First-principles data

low-density amorphous structure of InGaZnO$_{4}$ at 5.24 grams per cubic centimetre, O atom (bonded to 1 In, 1 Ga and 1 Zn at 1.83 to 2.06 Å), pristine, quenched model 6 by r²SCAN (remark: such values missed their lab check; a learned potential made the glass) → ¹⁷O QCC (C_Q) 5.10 MHz, EFG asymmetry parameter η 0.52